Calculated properties

Calculations on a neutral Li-on-Fe antisite in LiFeO3 [R-3] (40-atom cell) with PBEsol+SOC yield a net spin moment of the cell of 2.997 μB, a largest spin moment on one atom of 2.063 μB and a largest orbital moment on one atom, in size of 0.005 μB.